DFT results

Ti4IrPt3Ge4 in P-43m was studied in DFT (r2SCAN), where its ΔE_f equals -0.93 eV per atom.
BaCuSn in P4/nmm was studied in PET-OMat-S (machine-learned potential), where its elastic stiffness coefficient c11 equals 71.36 GPa, its elastic stiffness coefficient c12 equals 14.48 GPa, its elastic stiffness coefficient c13 equals 18.48 GPa, its elastic stiffness coefficient c33 equals 41.42 GPa and its elastic stiffness coefficient c44 equals -2.82 GPa.
K2Mg2Si2O7 in P-31m (at 1.5 gigapascals) was studied in hybrid DFT (HSE06), where its calculated smallest valence-to-conduction band gap at the same k-point equals 7.162 eV.
Within optB86b-vdW, Ti4TaCo3 in P4/mmm is found to have a volume of 13.9 Å³/atom.
TiAu2 in I4/mmm (+2.4% equibiaxial strain in (100)) was studied in DFT-LDA, where its near-Fermi-level density of states (DOS, window half-width ≈ 0.2 eV) equals 0.715 states/eV per atom, its avg. Fermi velocity v_F equals 2.145 10⁵ m/s, its spin polarization around the Fermi energy equals 15.26 % and its maximum local spin moment equals 0.283 μB.
Ti3N4 in C2/m was studied in MACE-MPA-0 (machine-learned potential), where its volume equals 10.8 Å³/atom.
NaSr2SbO in P4/mmm was studied in TASK, where its harmonic average of the effective mass of holes over crystal directions equals 0.250 mₑ.
Within DFT (PBEsol), fluorite-type HgF2 is found to have a polycrystalline Poisson's ratio ν (Hill average) of 0.435, a longitudinal sound speed in the polycrystalline material of 3.596 km/s and a Θ_D (elastic) of 170.7 K.